DFT results

compound & symmetry & method & remark & result \\
\hline
MoTiZr & P4/nmm & r²SCAN & - & density 7.04 g/cm³; energy above competing phases 102 meV/atom; cohesive energy 5.32 eV/atom; states at Fermi level 1.17 per eV per atom \\
As2In2Sr & P63/mmc & r2SCAN+rVV10 & - & energy of formation -0.80 eV/atom \\
Lu2O5Zr & P-1 & HSEsol & - & energy of formation -3.72 eV/atom \\
InSbSe & Pbam & HSE & - & calculated band gap 1.09 eV \\
Ir3NiSi2 & P-4m2 & r²SCAN & - & density 13.51 g/cm³; energy above competing phases 34 meV/atom; cohesive energy 6.41 eV/atom; states at Fermi level 0.54 per eV per atom \\
Ca7MoNi12O32 & P1 & r2SCAN+U & - & shear modulus 56 GPa; Young's modulus 148 GPa \\
F3Sc & P6/mmm & r²SCAN & with most of the surface rearranged & mean surface energy of the equilibrium shape 0.42 J/m²; share of the equilibrium shape on its main form of face 80 %; flatness of the equilibrium shape 1; elongation of the equilibrium shape 2.188; sphericity of the equilibrium shape 0.81; formation energy of a 5 nm particle -4.178 eV per atom \\
As3Mg4NaO12 & I-42d & HSE & - & calculated least direct gap 5.77 eV \\